DFT results

We ran B2GP-PLYP-D3(BJ)//ωB97X-D3(BJ) on the loss of NH2 from MgF(NH2) to give MgF in the gas phase (remark: not checked against measurements) and found that its bond dissociation energy (BDE) at 0 K is 3.48 eV.
We ran r2SCAN-D4//ωB97X-D3(BJ) on the gas-phase dissociation Hf(OMe)4(AsH3) → Hf(OMe)4 + AsH3 (remark: not checked against measurements) and found that its bond dissociation energy (BDE) at 0 K is 0.07 eV.
We ran r2SCAN-D4//ωB97X-D3(BJ) on the gas-phase dissociation CF3CH2OH → CF2CH2OH + F (parent molecule: 2,2,2-trifluoroethanol) (remark: not checked against measurements) and found that its bond dissociation energy (BDE) at 0 K is 5.27 eV.
When the gas-phase dissociation [Cu(iPr-amd)]2 → Cu(iPr-amd) + Cu(iPr-amd) (iPr-amd: N,N'-diisopropylacetamidinato) is calculated with B2GP-PLYP-D3(BJ)//ωB97X-D3(BJ) (remark: not checked against measurements), the bond dissociation energy (BDE) at 0 K is 4.52 eV.